First-principles data

Crystal & Symmetry & Case & Functional & Remark & Result \\
\hline
Nb2VW9 & Immm & - & BLYP & - & calculated bandgap energy 0.00 eV \\
Rh$_{2}$MgCa$_{2}$ & C2/m & - & optB88-vdW+SOC & - & D(E) averaged from about 0.4 eV below to about 0.4 eV above E$_{F}$ 0.543 states/eV per atom \\
RhSn2 & I4/mcm & Nb substituting for Rh, 1 in 8 & WC & doubtful: it includes the strain energy of another functional's geometry & ΔE$_{sub}$ 1.16 eV \\
In$_{3}$Cu$_{2}$RhMg$_{3}$ & P$\bar{6}$2m & (10$\bar{1}$0) surface, 19.7 Å thick & PBEsol & - & vacuum work function 4.15 eV \\
AlPd$_{2}$Ba & Pmmn & (100) surface, 8.6 Å thick & PBEsol & - & calculated bandgap energy 0.00 eV \\
PtNbS$_{4}$ & P$\bar{3}$m1 & Br$_\text{S}$ defect (next to 3 Nb), on 1 of 16 sublattice sites & PBEsol+DMFT & - & largest long-lived d-shell local moment in the paramagnetic state 0.316 Bohr magnetons; highest instantaneous on-site magnetic moment of the d electrons 1.687 Bohr magnetons \\
Al$_{2}$InNP$_{2}$ & Imm2 & (100) surface, 9.4 Å thick & r2SCAN+D4 & - & γ$_{surf}$ 1.14 J/m2 \\
Ga$_{3}$In$_{3}$Sc$_{2}$N$_{8}$ & P3m1 & Sc$_\text{In}^{×}$ defect (site 3 of 3), 48-atom cell, chemical potentials of the pure elements & HSE06 & - & E$_{form}$ -3.82 eV \\
WV$_{2}$HfN$_{2}$ & P4mm & (110) surface, 4.3 Å thick & MS1 & - & vacuum work function 3.70 eV \\
Cu$_{4}$PdNiSi$_{2}$ & Cmmm & - & HSE06 & - & D(E) averaged from about 0.4 eV below to about 0.4 eV above E$_{F}$ 0.240 states/eV per atom \\
niobium(II) oxide & Pm$\bar{3}$m & - & PBEsol & - & D(E) averaged from about 0.4 eV below to about 0.4 eV above E$_{F}$ 0.403 states/eV per atom \\
columbium & P6$_{3}$/mmc & (10$\bar{1}$0) surface, 4.7 Å thick & r2SCAN & - & D(E) averaged from about 0.2 eV below to about 0.2 eV above E$_{F}$ 1.550 states/eV per atom \\
AuV$_{2}$ & Fmmm & - & PBEsol+DMFT & - & calculated bandgap energy 0.00 eV \\
ScSe$_{5}$ & Cmcm & - & LDA & - & D(E) averaged from about 0.4 eV below to about 0.4 eV above E$_{F}$ 0.408 states/eV per atom \\
SnSeTe & Pnma & - & r2SCAN & - & D(E) averaged from about 0.4 eV below to about 0.4 eV above E$_{F}$ 0.188 states/eV per atom \\
Al$_{3}$Ru$_{2}$ & I4/mmm & Cu$_\text{Ru}$ defect, on 1 of 10 sublattice sites & r2SCAN+rVV10 & - & ΔE$_{sub}$ 1.35 eV \\
NpPd2Ge2 & I4/mmm & - & LDA & - & V/N 17.2 Å3/atom \\
Zn$_{3}$Mg$_{3}$S$_{5}$Se & Cm & V$_\text{Zn}^{×}$ defect (site 1 of 2), 36-atom host supercell & HSE06 & - & calculated max. energy gap near E$_{F}$ 2.306 eV; calculated highest occupied to lowest unoccupied eigenvalue gap 2.306 eV \\
Al$_{3}$InP$_{4}$ & R3m & Tl$_\text{In}$ defect, on 1 of 4 sublattice sites & PBEsol & - & ΔE$_{sub}$ 0.95 eV \\
Zr3IrGa5 & P-62m & (10-10) surface, 11.5 Å film & HSE06 & doubtful: it includes the strain energy of another functional's geometry & γ$_{surf}$ 1.52 J/m2 \\
CoY$_{3}$ & Pnma & - & HSE06 & - & D(E) averaged from about 0.4 eV below to about 0.4 eV above E$_{F}$ 0.811 states/eV per atom \\
rock-salt hafnium(IV) carbide & - & Re$_\text{Hf}$ defect, on 1 of 16 sublattice sites & HSE06 & - & D(E) averaged from about 0.4 eV below to about 0.4 eV above E$_{F}$ 0.220 states/eV per atom \\
ZnMgSi$_{2}$O$_{6}$ & C2/c & (110) surface, 12.9 Å thick & r2SCAN & - & calculated bandgap energy 4.00 eV \\
Sn$_{5}$Co$_{2}$Lu$_{4}$ & C2/m & - & HSE06 & - & calculated bandgap energy 0.00 eV \\